formula	symmetry	method	Si–neighbour distance averaged over the 8 closest atoms [Å]
triclinic V<sub>4</sub>Ga<sub>3</sub>Si<sub>5</sub> (vanadium gallium silicide)	P1, no. 1	DFT (r2SCAN)	2.650